{"formula": "ordered ZnTe₀.₂₅S₀.₂₅Se₀.₅", "sg": "P1", "xc": "r²SCAN", "directional harmonic mean hole mass ⟨1/mh*⟩⁻¹ [m_0]": 0.324, "energy measured from that of the Pm ordering with an unlike-pair fraction of 62% [meV/atom]": -4.094}
{"formula": "C12H12Cl4N2Pd", "sg": "P-1", "xc": "HISS", "remark": "doubtful", "directional harmonic mean hole mass ⟨1/mh*⟩⁻¹ [m_0]": 2.487}
{"formula": "C3H9In", "sg": "P42/n", "case": "at 1.5 GPa", "xc": "vdW-DF-cx", "remark": "doubtful", "directional harmonic mean hole mass ⟨1/mh*⟩⁻¹ [m_0]": 1.536}
{"formula": "C₁₅H₇Cl₂N₄O₂", "sg": "P2₁/c", "case": "at 2 GPa", "xc": "r²SCAN+D3(BJ)", "directional harmonic mean hole mass ⟨1/mh*⟩⁻¹ [m_0]": 0.829}
{"formula": "Mg2Al2Se5", "sg": "P-3m1", "case": "+1.5% shear strain between [1-100] and [0001]", "xc": "r²SCAN+D3(BJ)", "directional harmonic mean hole mass ⟨1/mh*⟩⁻¹ [m_0]": 0.801, "E_strain [meV/atom]": 0.204, "shear stress τ [GPa]": 0.191}
{"formula": "C3H5NS2", "sg": "P-1", "case": "at 4.5 GPa", "xc": "rVV10", "directional harmonic mean hole mass ⟨1/mh*⟩⁻¹ [m_0]": 0.985}
{"formula": "LaYO₃", "sg": "P6̄m2", "case": "(0001) in-plane biaxial strain of -1.6%", "xc": "r²SCAN", "directional harmonic mean hole mass ⟨1/mh*⟩⁻¹ [m_0]": 1.601, "E_strain [meV/atom]": 7.563, "mean in-plane stress σ∥ (positive = tensile) [GPa]": -3.523}
{"formula": "AgPO₃", "sg": "R3̄", "xc": "LDA", "remark": "doubtful", "directional harmonic mean hole mass ⟨1/mh*⟩⁻¹ [m_0]": 1.515}
{"formula": "wolframite-type InNbO₄", "case": "(001) in-plane biaxial strain of -2%", "xc": "MGGAC", "remark": "doubtful", "directional harmonic mean hole mass ⟨1/mh*⟩⁻¹ [m_0]": 2.001}
{"formula": "B₂NP", "sg": "Pmn2₁", "xc": "WC", "remark": "doubtful: the gap is so narrow that the bands may be inverted", "directional harmonic mean hole mass ⟨1/mh*⟩⁻¹ [m_0]": 0.372}
{"formula": "BaTiO₃", "sg": "Amm2", "case": "+4.5% [010]/[100] shear strain", "xc": "PBEsol", "remark": "doubtful", "directional harmonic mean hole mass ⟨1/mh*⟩⁻¹ [m_0]": 1.204}
{"formula": "Ti2SnPtS8", "sg": "P3m1", "xc": "r²SCAN+rVV10", "directional harmonic mean hole mass ⟨1/mh*⟩⁻¹ [m_0]": 2.044}
{"formula": "LaY₃Hf₄O₁₄", "sg": "R3̄m", "case": "(0001) in-plane biaxial strain of -0.5%", "xc": "r²SCAN", "remark": "doubtful", "directional harmonic mean hole mass ⟨1/mh*⟩⁻¹ [m_0]": 0.780}
{"formula": "PtS₂Cl₆", "sg": "P1̄", "xc": "HSE06+D3(BJ)", "remark": "doubtful", "directional harmonic mean hole mass ⟨1/mh*⟩⁻¹ [m_0]": 1.773}
{"formula": "PbMgSe₂", "sg": "Pmc2₁", "xc": "r²SCAN", "directional harmonic mean hole mass ⟨1/mh*⟩⁻¹ [m_0]": 0.896, "median optical transition energy E_med [eV]": 4.803}
{"formula": "AlAsSiS", "sg": "P3m1", "case": "(0001) biaxial strain, ε∥ = +1%, ε⊥ = 0", "xc": "rev-vdW-DF2", "directional harmonic mean hole mass ⟨1/mh*⟩⁻¹ [m_0]": 0.424, "median optical transition energy E_med [eV]": 4.425, "E_strain [meV/atom]": 1.998, "mean in-plane stress σ∥ (positive = tensile) [GPa]": 1.443}
{"formula": "CaMg2S3", "sg": "C2/c", "xc": "TASK", "directional harmonic mean hole mass ⟨1/mh*⟩⁻¹ [m_0]": 0.610}
{"formula": "LiNbO3-type MgTiO₃", "sg": "R3c", "xc": "PBEsol", "directional harmonic mean hole mass ⟨1/mh*⟩⁻¹ [m_0]": 1.872, "Hill-averaged shear modulus GH [GPa]": 84.05, "Hill-averaged Young's modulus [GPa]": 216.6, "elastic stiffness c11 [GPa]": 318.5, "elastic stiffness c12 [GPa]": 128.3}
{"formula": "ordered Ba₁.₅Ca₀.₅WO₃F₄", "sg": "P1", "xc": "PBEsol", "remark": "doubtful", "directional harmonic mean hole mass ⟨1/mh*⟩⁻¹ [m_0]": 4.609}
{"formula": "SiSb₄Te₇", "sg": "P3̄m1", "xc": "r²SCAN+rVV10", "remark": "doubtful: the gap is so narrow that the bands may be inverted", "directional harmonic mean hole mass ⟨1/mh*⟩⁻¹ [m_0]": 0.054}
{"formula": "PbZn₄S₃Se₂", "sg": "C2/m", "xc": "r²SCAN", "directional harmonic mean hole mass ⟨1/mh*⟩⁻¹ [m_0]": 0.340}
{"formula": "Mg3Cd2Zn3Se8", "sg": "Cm", "case": "at 12 GPa", "xc": "LDA", "directional harmonic mean hole mass ⟨1/mh*⟩⁻¹ [m_0]": 0.386}
{"formula": "Al₂STe₂", "sg": "Imm2", "xc": "PBEsol", "directional harmonic mean hole mass ⟨1/mh*⟩⁻¹ [m_0]": 0.496, "Hill-averaged shear modulus GH [GPa]": 16.79, "Hill-averaged Young's modulus [GPa]": 41.08, "ν (Hill average)": 0.223, "longitudinal sound velocity vl (polycrystalline) [km/s]": 3.441}
{"formula": "monoclinic AlNbO₄", "case": "uniaxial [010] strain of +1.5%", "xc": "r²SCAN+D3(BJ)", "remark": "doubtful", "directional harmonic mean hole mass ⟨1/mh*⟩⁻¹ [m_0]": 3.023}